{"compound": "a-InGaZnO (In:Ga:Zn = 1:2:1)", "system": "O atom (bonded to 1 In, 1 Ga and 1 Zn at 1.77 to 2.06 Å), defect-free, quenched sample 4", "method": "r2SCAN meta-GGA", "remark": "such values missed their lab check; a learned potential made the glass", "C_Q (e²qQ/h) of ¹⁷O [MHz]": 4.33, "η (EFG)": 0.89}
{"compound": "amorphous Al2O3 with 7.2 F atoms/nm²", "system": "C atom (bonded to 3 H and Al; one of 2 alike) of intact adsorbed AlMe2Cl, coverage 0.90 per nm²", "method": "PBEsol ΔSCF on r2SCAN+rVV10 geometries", "remark": "not checked against measurements; one small patch, and a learned potential made the glass; the surface is metastable, as it has a lower form; a bond of the surface opens", "shift in C 1s binding energy from that of C bonded to 3 H and Al in gas-phase dimethylaluminum chloride (DMAC) [eV]": -0.62}
{"compound": "InGaZnO4 in the R3m structure with 25% Sn occupancy of the Zn positions (dopant density 3.1×10²¹ cm⁻³)", "system": "crystal with Ga and Zn in separate layers, periodic array of neutral dopants, at the undoped r2SCAN lattice, no spin-orbit coupling", "method": "r2SCAN meta-GGA", "remark": "not checked against measurements; one dopant per cell can't show mixed charge states", "ratio of free-carrier concentration in the host bands to dopant concentration": 0.00}
{"compound": "polar Pca2₁ phase of HfO2 with 3.12 cat.% Mg and compensating vacancies on 1.56% of O sites", "system": "(111) film at +2% biaxial strain, one quasi-random Hf31MgO63 cell, uniform polarization reversal with oxygen crossing the cation planes, through Pbcm", "method": "HSE06 on r2SCAN+rVV10 geometries", "computed bandgap energy (at the transition state) [eV]": 5.12}
{"compound": "MoBr3⁻ + O dissociation channel of electron attachment to an isolated MoOBr3 molecule", "method": "ωB97M-V//ωB97X-D3(BJ)", "remark": "not checked against measurements; unsure, as CCSD(T) disagrees", "thermodynamic energy threshold E_thr at 0 K [eV]": 3.06}
{"compound": "aqueous cleavage of the Si-O bond of Si(CH2SiH3)(OH)2-OSiH3 (a cluster model of a low-k film or a silane's monolayer) by HF with H3O⁺", "system": "3 further explicit waters, etchant at 1 mol/L, its parts already together, associative path", "method": "r2SCAN-D4/SMD//B3LYP-D4", "remark": "this method missed its lab check", "ΔG‡ at 25 °C (maximum rise in G from the reactants or any prior minimum) [kJ/mol]": 70.8, "common logarithm of the transition-state theory (TST) rate per bond per second with 1 molar pre-associated etchant at 25 °C": 0.4}
{"compound": "electron-impact ion-pair formation from gas-phase BBrI2 giving BBrI⁺ and I⁻", "method": "r2SCAN-D4//ωB97X-D3(BJ)", "remark": "not checked against measurements", "thermodynamic energy threshold E_thr at 0 K [eV]": 7.28}
{"compound": "the gas-phase dissociation MoH2Cl4 → MoH2Cl3 + Cl", "method": "ωB97M-V//ωB97X-D3(BJ)", "remark": "not checked against measurements; the neutral has a lower form", "D_0 [eV]": 1.72}